DFT results

pristine Ru(0001), reaction HfCp(NMe2)3 → Hf(C5H5)(NMe2)2* + NMe2* (HfCp(NMe2)3 = (cyclopentadienyl)tris(dimethylamido)hafnium) at a full inhibitor layer of trimethylamine (bound by NMe3 → C3H8N* + ½ H2; 3.2 per nm²), less one molecule per cell,, 1.57 nm² supercell, gas pressure 10 Pa / transition-state theory on rev-vdW-DF2//r²SCAN+rVV10 (remark: not checked against measurements; an unconfirmed saddle; the inhibitors move aside, over an unknown barrier; with estimated vibrations) / log10 k$_{fwd}$ (k$_{fwd}$ in s⁻¹, adsorbed reactant) at 250 °C: -10.5
the aqueous cleavage of the Y-O bond of Y(OH)2(H2O)-OY(OH)2(H2O) (a cluster model of Y2O3) by HF with H3O⁺, 3 further explicit waters, etchant at 1 mol/L, its parts already together, a path on which the metal first binds the new group / B3LYP-D4/C-PCM (remark: this method missed its lab check; rough, as its top isn't a saddle; the metal has fewer neighbors than in many solids, so may react far more easily than its film; the metal may hold too few waters; ωB97M-V's barriers on metals are below measured ones; forms with a further bridge, which can be much lower, were left out) / free-energy increase ΔG at 25 °C between the two states identified by ωB97M-V as setting the barrier: 23.3 kJ mol⁻¹
TiN [Fm-3m], in biaxial tension in (111), equal strains in the plane, free along its normal / r2SCAN (remark: past the first instability in r2SCAN) / in-plane normal stress component parallel to [1$\bar{1}$0] at the stress maximum (positive if tensile): 56.9 GPa / in-plane normal stress perpendicular to [1$\bar{1}$0] at maximum stress (tension positive): 56.9 GPa / shortest interatomic distance d(Ti–N) at the highest stress for pairs that were neighbours before straining: 2.31 Å / maximum Ti–N bond length at peak stress (bonds as defined in the unstrained crystal): 2.31 Å
pair of neutral P and Ba atoms in vacuum, best candidate found for the electronic ground state / scalar-relativistic r²SCAN / energy separation of the two lowest-lying electronic configurations found at an internuclear distance of 0.7 Å: 0.52 eV / energy separation of the two lowest-lying electronic configurations found at an internuclear distance of 0.8 Å: 0.56 eV / energy separation of the two lowest-lying electronic configurations found at an internuclear distance of 0.9 Å: 0.62 eV / energy separation of the two lowest-lying electronic configurations found at an internuclear distance of 1 Å: 0.01 eV / energy separation of the two lowest-lying electronic configurations found at an internuclear distance of 1.2 Å: 0.73 eV / energy separation of the two lowest-lying electronic configurations found at an internuclear distance of 1.3 Å: 0.03 eV
4H-SiC, As$_{Si}$-O$_{i}$ complex, 4H polytype, charge -1, on the Si site with 4 C at 1.88 to 1.89 Å, atom: C with 3 Si at 1.84 to 1.97 Å, 1 As at 1.94 Å and 1 O at 2.35 Å, 1.9 Å from the defect / r2SCAN / ground-state q$_{Bader}$(C): -2.17 e / C Bader charge variation ΔQ with respect to the perfect lattice: 0.56 e
amorphous In$_{2}$O$_{3}$ (a-In$_{2}$O$_{3}$), O atom (bonded to 4 In at 2.12 to 2.42 Å), defect-free, melt-quenched sample 3 / HSE06 on r²SCAN geometries (remark: such values missed their lab check; a learned potential made the glass; the sign means little, as η is near 1) / oxygen-17 quadrupolar coupling C_Q: -2.33 MHz
pair of neutral Tc and Au atoms in vacuum, lowest electronic state found, head-on collision, vs. center-of-mass energy / scalar-relativistic r²SCAN (remark: not checked against measurements) / r$_{min}$(E = 300 eV): 0.970 Å / r$_{min}$(E = 1000 eV): 0.736 Å / r$_{min}$(E = 3000 eV): 0.539 Å
gas-phase dissociative ionization e⁻ + AlH2(iPr) → AlH2 + iPr⁺ + 2 e⁻ / ωB97M-V//ωB97X-D3(BJ) (remark: not checked against measurements) / reaction threshold energy from thermochemistry at 0 K: 10.33 eV